Calculated properties

- MgPbSn₄Se₆ (space group #10), sheared by +1.2% between the [001] and [010] axes: GGA-PBEsol energy difference ΔE with respect to the unstrained lattice 0.498 meV/atom, σ_shear 0.515 GPa